Calculated properties

Compound  Symmetry  System  Functional  Remark  Result
CdCu$_{2}$GeTeS$_{3}$  Cm, No. 8  Sb replacing Ge  r2SCAN with HSE06 band edges  -  transition level ε(+1/0) measured from the VBM 0.69 eV; transition level ε(+1/0) measured down from the CBM 0.51 eV; transition level ε(0/−1) measured from the VBM 1.03 eV; transition level ε(0/−1) measured down from the CBM 0.18 eV
WZnO$_{3}$F$_{2}$  Cmcm, No. 63  Al replacing Zn  DD-RSH-CAM  further charges may be stable  transition level ε(+1/0) measured from the VBM 5.71 eV; transition level ε(+1/0) measured down from the CBM 1.09 eV
MgHgSn2P4  I-4  Li on Mg's site  r2SCAN+rVV10 with HSE06 band edges  -  transition level ε(0/−1) measured from the VBM 0.03 eV; transition level ε(0/−1) measured down from the CBM 1.32 eV
ordered Cd$_{0.75}$Zn$_{0.25}$S  P-43m, No. 215  In replacing Cd  r2SCAN with HSE06 band edges  -  transition level ε(+1/0) measured from the VBM 2.30 eV; transition level ε(+1/0) measured down from the CBM 0.03 eV